DFT results

At the r2SCAN level, hexagonal LiO [P63/mmc] shows an E_form of -1.53 eV per atom. In experiments on it, the formation enthalpy is -151.2 kcal/mol for Li2O2 (298 K).
According to LDA, InGa4AlP6 [P3m1] (remark: doubtful) has a conduction-band effective mass of 0.36 mₑ.